Formula; Symmetry; Functional; Remark; Energy relative to the Ccce phase [meV per atom]
Au1 Sn4; I41/a, tetragonal; HSE06; doubtful: it includes the strain energy of another functional's geometry; 50.54